DFT results

MgAgVO4 (space group I-4) by DFT-r2SCAN → softest optical mode frequency at q = 0 (negative if unstable) 52.11 cm⁻¹, mean κ_lat (T = 300 K) 1.427 W/(m·K), lattice thermal conductivity perpendicular to the c axis at room temperature 1.482 W/(m·K), lattice thermal conductivity parallel to c (300 K) 1.315 W/(m·K), lattice thermal conductivity (κxx + κyy + κzz)/3 at room temperature with one isotope per element 1.429 W/(m·K)
wurtzite Si0.5Ge0.5 (space group P63mc), at 4 GPa by DFT-PBEsol → softest optical mode frequency at q = 0 (negative if unstable) 58.95 cm⁻¹
Mg4RhAu (space group P4/mmm) by HSE12s → softest optical mode frequency at q = 0 (negative if unstable) 52.87 cm⁻¹
InAlTe3 (space group Cc) by DFT-HSE06 → softest optical mode frequency at q = 0 (negative if unstable) 37.19 cm⁻¹
Sr2SiF8 (space group C2/m) by r²SCAN+D4 → softest optical mode frequency at q = 0 (negative if unstable) 76.13 cm⁻¹, relative permittivity εr (electronic contribution, averaged over directions) 2.042, n_avg (long-wavelength limit, mean over directions) 1.429
MnFe2Pt3 (space group P2/m), on the lattice of MnFe2Ni3 by DFT-PBEsol (remark: doubtful) → softest optical mode frequency at q = 0 (negative if unstable) 107.3 cm⁻¹
NaAg4Cl5 (space group I4/mmm), +1.5% uniaxial strain along [001], other dimensions held by PET-MAD-S 1.6+D3(BJ) (machine-learned potential) → softest optical mode frequency at q = 0 (negative if unstable) 15.40 cm⁻¹
CuAu-ordered CuInS2, +3% biaxial strain in the (110) plane by SevenNet-l3i5+D3(BJ) (machine-learned potential) → softest optical mode frequency at q = 0 (negative if unstable) 60.54 cm⁻¹
LiAgPb2I6 (space group R3), at 6 GPa by DFT-r2SCAN → softest optical mode frequency at q = 0 (negative if unstable) 35.99 cm⁻¹, relative permittivity εr (electronic contribution, averaged over directions) 6.465, n_avg (long-wavelength limit, mean over directions) 2.543
InGaAl2Sb3As (space group Cm) by DFT-PBEsol → softest optical mode frequency at q = 0 (negative if unstable) 54.35 cm⁻¹
WAlC2 (space group P3m1) by PET-OMat-S (machine-learned potential) → softest optical mode frequency at q = 0 (negative if unstable) 171.8 cm⁻¹
HfSn3O8 (space group Pm), on the lattice of HfTi3O8 by DFT-r2SCAN → softest optical mode frequency at q = 0 (negative if unstable) 48.70 cm⁻¹, relative permittivity εr (electronic contribution, averaged over directions) 3.123, n_avg (long-wavelength limit, mean over directions) 1.767
V2Pd5Pt (space group I4/mmm) by DFT-PBEsol (remark: not the ground state) → softest optical mode frequency at q = 0 (negative if unstable) 52.30 cm⁻¹
CrFe4Pt (space group F-43m) by DFT-HSE06 → softest optical mode frequency at q = 0 (negative if unstable) 39.50 cm⁻¹
Zn2Sb2O7 (space group C2/m) by DFT-PBEsol → softest optical mode frequency at q = 0 (negative if unstable) 57.73 cm⁻¹, relative permittivity εr (electronic contribution, averaged over directions) 4.045, n_avg (long-wavelength limit, mean over directions) 2.011
NaIrS2 (space group P-3m1) by r²SCAN+D3(BJ)-ATM → softest optical mode frequency at q = 0 (negative if unstable) 130.8 cm⁻¹, relative permittivity εr (electronic contribution, averaged over directions) 8.516, n_avg (long-wavelength limit, mean over directions) 2.918